Calculated properties

We ran binary-encounter-Bethe (BEB) theory on Hartree-Fock orbitals with an ωB97M-V threshold on gaseous Sn(nBu)Cl2 (name: butyldichlorotin) (remark: not checked against measurements) and found that its ⟨σ_ion v⟩ for Maxwellian electrons at kT_e = 2 eV is 4.7e-16 m³/s, its ⟨σ_ion v⟩ for Maxwellian electrons at kT_e = 3 eV is 3.9e-15 m³/s, its ⟨σ_ion v⟩ for Maxwellian electrons at kT_e = 5 eV is 2.6e-14 m³/s and its ⟨σ_ion v⟩ for Maxwellian electrons at kT_e = 10 eV is 1.4e-13 m³/s. When a surface W atom (bonded to 10 W, and to N of the adsorbate; level with the adsorbate-free surface's top heavy atom) beside reacted N2O (split into N2 (on W) and O (on W)) on bare W(110) surface (0.88 nm⁻² coverage) is calculated with RPBE ΔSCF on r²SCAN+rVV10 geometries (remark: its lab check passed, but had no case like this; other products may be lower), the tungsten 4f7/2 electron binding energy below the Fermi level after calibration against a single experimental peak is 31.44 eV and the E_B(W 4f7/2) − E_B(substrate W 4f7/2) is 0.05 eV. We ran harmonic transition-state theory on RPBE//rev-vdW-DF2 on C2H6* → 2 CH3* on Mo(110) (remark: only an estimate, as no saddle converged) and found that its log10(k_rev/s⁻¹) at 300 °C, per site at unit coverages is -6.7 and its log10 of the reactive sticking probability at 300 °C is -20.2. We ran PBEsol (partly with r²SCAN force constants) + T-matrix and Boltzmann transport on P on Zn's site in ZnInGaO4 (R3m) (ordered model, charge +3, no free-carrier scattering, 1e20 defects/cm³, 300 K, relaxation-time approximation) (remark: the same calculation in r2SCAN missed its lab check on dopants that give free carriers; the defect's scattering is probably a little low; the real, disordered material conducts heat much less well) and found that its phonon frequency at 50% cumulative lattice thermal conductivity is 1.3 THz and its phonon MFP at 50% thermal conductivity accumulation is 280 nm. We ran transition-state theory on HSE06-D3(BJ)//r²SCAN+rVV10 with a ωB97M-V cluster correction on the reaction GeH3SiH3(g) → GeH3* + SiH3* (dissociative adsorption) at two bonded surface atoms (bare Si and bare Si) on otherwise H-covered Si(110) (1.25 nm² cell) (remark: r2SCAN+rVV10 missed its lab check on barriers; a lower path may exist) and found that its log10 of the gas-surface reaction rate per available site (s⁻¹) at a reactant partial pressure of 1 Torr and 400 °C is -1.4, its log10 of the gas-surface reaction rate per available site (s⁻¹) at a reactant partial pressure of 1 Torr and 600 °C is -0.8, its log10 of the gas-surface reaction rate per available site (s⁻¹) at a reactant partial pressure of 1 Torr and 800 °C is -0.3, its log10 of the gas-surface reaction rate per available site (s⁻¹) at a reactant partial pressure of 1 Torr and 1000 °C is 0.0, its log_10 k(400 °C) for barrier crossing by the adsorbed reactant (k in s⁻¹) is 5.6 and its log_10 k(600 °C) for barrier crossing by the adsorbed reactant (k in s⁻¹) is 7.1. We ran HSE06 hybrid DFT on a C atom (bonded to 3 Si at 1.80 Å; 0.0 Å from the defect's centre; 0.7 Å into the 4H-SiC from the interface at the C face (000-1) of 4H-SiC) at a C dangling bond (backed by three Si) (charge -1; 0.7 Å into the 4H-SiC from the interface at the C face (000-1) of 4H-SiC) in a stack of SiO2 on the polar planes of SiC (4H polytype, model 3) (remark: one small model of the interface) and found that its ground-state IAO charge of C is -1.19 e. We ran HSE06 hybrid DFT on Ta on Cd's site in wurtzite CdSe (P63mc) (remark: a further charge may be stable) and found that its upper limit of the stable charge-state range is 3 e and its lowest charge state that is stable is 0.00 e. We ran HISS + transition-state theory with a kT/h prefactor on an O vacancy near the interface of SiO2 on Si(001) (1.3 Å into the amorphous SiO2 from interface 1, total charge +1, reaction: Si-H-Si → Si-Si + H on a nearby anion) (remark: one path at one site in one model; the products have a lower arrangement; not checked against measurements) and found that its log10(k_reverse [s⁻¹]) at 125 °C, incl. ZPE is -6.1 and its log10(k_reverse [s⁻¹]) at 400 °C, incl. ZPE is 1.9.